Simulation summary

When Cd2SeTe (P3m1) is calculated with HSE06, the minimum optical phonon frequency ω_min at the Γ point (imaginary modes negative) is 33.13 cm⁻¹.

When ZrTeS4 (C2/m, #12) is calculated with r2SCAN+D3(BJ) (remark: doubtful), the electron band mass is 0.27 m_0.

When Sc4InAl (P-6m2, #187) (strained +1.5% in shear between [0001] and [1-100]) is calculated with HSE06 (remark: without LO-TO splitting), the ω_max(Γ) is 282 cm⁻¹.

When BaPt2As (I-42d, #122) (pressurized to 1 GPa) is calculated with PBEsol (remark: doubtful), the electronic DOS in a window of about ±0.2 eV centered on the Fermi energy is 0.320 states/eV per atom.

We ran SCAN+rVV10 on Zr2TiGa (P4/mmm, #123) and found that its electronic DOS in a window of about ±0.2 eV centered on the Fermi energy is 0.810 states/eV per atom and its average Fermi velocity is 3.009 10⁵ m/s.

When BaSrCl4 (R-3m, #166) is calculated with HSE06, the cell volume per atom is 30.8 Å3/atom.

We ran SevenNet-l3i5 (machine-learned potential) on CuHg2AlSe4 (I-4, #82) and found that its minimum optical phonon frequency ω_min at the Γ point (imaginary modes negative) is 32.04 cm⁻¹.

When Ag2In2SeS3 (C2, #5) ((001) biaxial strain, ε_∥ = +1.5%, ε_⊥ = 0) is calculated with GW (G0W0 from PBE), the calculated band gap E_g is 0.97 eV.